{"formula": "amorphous SiO2 with 4.1 OH per nm²", "case": "band of the Si-O stretch of OH bonded to Si (mixed with the bend of OH bonded to Si; motion of the slab's own bonds; the higher in wavenumber of 2 such; one mode per cell) at the reacting site before the step O-H* + SiMe3(NEt2) → O-SiMe2(NEt2)* + CH4, 1.5 nm² cell", "xc": "rev-vdW-DF2", "remark": "not checked against measurements; one small patch, and a learned potential made the glass", "infrared intensity (per cell, field normal to the surface) [km/mol]": 0.0}